We ran RPBE on PH3 adsorbed on bare Cu(110) (coverage 0.93 per nm², intact) and found that its shortest adsorbate–surface P–Cu distance is 2.26 Å.